First-principles data

transition-state theory on rev-vdW-DF2//r2SCAN+rVV10 run on hydroxylated m-ZrO2(-111) surface (4.5 bridging OH/nm²), reaction [C4H9O]* + Ru(tmm)(CO)3 → [C4H9O]Ru(tmm)(CO)2* + CO (Ru(tmm)(CO)3 = tricarbonyl(trimethylenemethane)ruthenium) at a full inhibitor layer of butanal (bound by butanal + H* → C4H9O*; 3.0 per nm²), 1.33 nm² supercell, gas pressure 10 Pa (remark: not checked against measurements; an unconfirmed saddle; the separated products may be too high; with estimated vibrations) finished: common logarithm of the net per-site reaction rate in s⁻¹ at 150 °C, competition from other reactions ignored = -21.6, common logarithm of the net per-site reaction rate in s⁻¹ at 250 °C, competition from other reactions ignored = -17.5, common logarithm of the net per-site reaction rate in s⁻¹ at 350 °C, competition from other reactions ignored = -14.8
transition-state theory with Eckart tunneling on PBE0-D3(BJ)//ωB97X-D3(BJ) run on gas-phase reaction Hf(MeCp)2(CH3)2 + SiH3OH → Hf(OSiH3)(MeCp)2(CH3) + CH4, second reactant: a molecular model of a lone silanol, in its smallest model; surface modeled: silica (remark: not checked against measurements) finished: log₁₀ of the rate coefficient in cm³ molecule⁻¹ s⁻¹ at 100 °C in the high-pressure limit = -17.3, log₁₀ of the rate coefficient in cm³ molecule⁻¹ s⁻¹ at 200 °C in the high-pressure limit = -17.1, log₁₀ of the rate coefficient in cm³ molecule⁻¹ s⁻¹ at 300 °C in the high-pressure limit = -16.9, log₁₀ of the rate coefficient in cm³ molecule⁻¹ s⁻¹ at 400 °C in the high-pressure limit = -16.8
DFT (r2SCAN) run on cubic Si in Fd-3m, No. 227, Al dopant on the Si lattice site at the positive (interstitial) Frank partial, Burgers vector 1/3⟨111⟩, line along ⟨110⟩, fault plane (111), core structure: 5/7 ring, with every atom fourfold, one defect per 15.4 Å of line finished: nearest-neighbour distance of Al in the bulk, charge state -1 = 2.41 Å, Löwdin charge of Al in the bulk, charge state -1 = 0.04 e
rev-vdW-DF2 run on otherwise H-terminated 4H-SiC(11-20), band of the bend of SiH bonded to three C (mixed with the motion of the slab's own bonds; skeletal bend at C bonded to four Si; the 2nd highest in wavenumber of 3 such; 8 modes per cell) at the reacting site after the step SiH4(g) → SiH3* + H* (at two bonded surface atoms (bare Si and bare C)), cell area 1.1 nm² (remark: not checked against measurements; the product may have lower forms; less sure, as it couples to atoms that were held) finished: integrated IR absorption intensity per cell, polarised along the surface normal = 20 km/mol